When Rb2KPuO5 [Immm] is calculated with r2SCAN+U, the maximum local spin magnetic moment μ_spin within a sphere is 1.15 Bohr magnetons.
We ran r2SCAN+U on NaCoF3 [Cmcm] and found that its maximum local spin magnetic moment μ_spin within a sphere is 2.64 Bohr magnetons, its mean spin splitting ⟨ΔEs⟩ of the filled bands (topmost 1 eV) is 0.001 eV, its average spin splitting in the lowest 1 eV of unoccupied states is 0.001 eV and its energy change from the most favourable altermagnetic order to the most favourable competing order is 0.1 meV per magnetic atom. When NaCoF3 (Pnma) is measured, the ordered moment is 3.4 μB (for Co, 4.2 K).